Computed values

Hf2FeIr2CoGa2 (P-4m2)
functional: DFT (PBEsol)
maximum spin magnetic moment on a single atom: 0.975 μ_B

triclinic PbBi3Fe3TiO12 (P1, no. 1)
functional: vdW-DF-C09
remark: not the ground state
maximum spin magnetic moment on a single atom: 3.974 μ_B

trigonal manganese nickel oxide Mn2NiO8 (P-3, no. 147), free-standing 2D crystal, 2-layer slab
functional: r2SCAN+rVV10
maximum spin magnetic moment on a single atom: 1.492 μ_B

cubic rubidium sodium chromium chloride Rb2NaCrCl6 (Fm-3m, no. 225)
functional: DFT (r2SCAN)
maximum spin magnetic moment on a single atom: 2.907 μ_B

wolframite-type ScTaO4, Br_{O} defect (next to 2 Sc and 1 Ta), site fraction 1/16
functional: optB88-vdW
remark: doubtful: differences from other cells or methods may come from unequal k-meshes, smearings or other settings
maximum spin magnetic moment on a single atom: 0.457 μ_B

trigonal intermetallic RuRhCo (P3m1, no. 156), Pd_{Rh} defect, site fraction 1/9
functional: hybrid DFT (HSE06)
maximum spin magnetic moment on a single atom: 2.240 μ_B

Al2O3 (Pbcn), Pb substituting for Al, 1 in 16
functional: DFT (r2SCAN)
remark: doubtful: differences from other cells or methods may come from unequal k-meshes, smearings or other settings
maximum spin magnetic moment on a single atom: 0.216 μ_B

thoreaulite (Ta2SnO6), Ga_{Sn} defect, site fraction 1/4
functional: DFT (r2SCAN)
remark: doubtful
maximum spin magnetic moment on a single atom: 0.187 μ_B

rutile VO2 (P42/mnm)
functional: hybrid DFT (HSE06)
maximum spin magnetic moment on a single atom: 1.028 μ_B

AgNi2GaF8 (Cmmm)
functional: DFT (LDA)
maximum spin magnetic moment on a single atom: 1.622 μ_B

intermetallic EuHg3, thin film exposing the (0001) face, thickness ~8 Å, Y replacing the outermost Eu atoms
functional: hybrid DFT (HSE06)
maximum spin magnetic moment on a single atom: 7.096 μ_B

cubic barium boride BaB6 (Pm-3m, no. 221), Cl_{B} defect, 2.08% Cl substitution
functional: DFT (r2SCAN)
maximum spin magnetic moment on a single atom: 0.000 μ_B

monoclinic Rb2VF2Cl4 (1 1 0) surface (C2/m, no. 12), thickness t = 16.8 Å
functional: LDA+U
maximum spin magnetic moment on a single atom: 1.015 μ_B

monoclinic copper gold fluoride CuAuF5 (C2/c, no. 15)
functional: DFT (PBEsol)
maximum spin magnetic moment on a single atom: 0.000 μ_B

monoclinic manganese titanium sulfide Mn2TiS4 (0 1 0) surface (Cm, no. 8), thickness t = 8.0 Å
functional: HSE12
maximum spin magnetic moment on a single atom: 4.251 μ_B

monoclinic MgMnBi2S4Cl2 (0 1 0) surface (C2/m, no. 12), thickness t = 5.7 Å
functional: DFT (PBEsol)
remark: not the ground state
maximum spin magnetic moment on a single atom: 3.860 μ_B

monoclinic yttrium nickel fluoride Y2NiF8 (1 1 0) surface (C2/m, no. 12), thickness t = 5.5 Å
functional: DFT (PBEsol)
maximum spin magnetic moment on a single atom: 1.668 μ_B

trigonal strontium ruthenium iron oxide SrRuFeO6 (P312, no. 149)
functional: r2SCAN+rVV10
maximum spin magnetic moment on a single atom: 2.489 μ_B

trigonal ordered Hf0.8Zr0.2S1.8Se0.2 (P3m1, no. 156), neutral Hf_{i} defect, 60-atom supercell
functional: rev-vdW-DF2
maximum spin magnetic moment on a single atom: 0.000 μ_B

orthorhombic magnesium zirconium titanium oxide MgZrTiO5 (Cmc2_1, no. 36), Nb_{Ti} defect, site fraction 1/6
functional: r2SCAN+D3(BJ)-ATM
maximum spin magnetic moment on a single atom: 0.240 μ_B

ilmenite NiTiO3 (R-3, no. 148)
functional: TASK
remark: not the ground state
maximum spin magnetic moment on a single atom: 1.681 μ_B
experimental value: ordered moment 2.3 μB (for Ni, neutron diffraction)

MgCoCrS4 (Imma)
functional: DFT (r2SCAN)
maximum spin magnetic moment on a single atom: 2.853 μ_B

zircon-type GdVO4
functional: EV93
maximum spin magnetic moment on a single atom: 6.757 μ_B

monoclinic H2CoSO5 (C2/c, no. 15)
functional: LDA+U
maximum spin magnetic moment on a single atom: 2.660 μ_B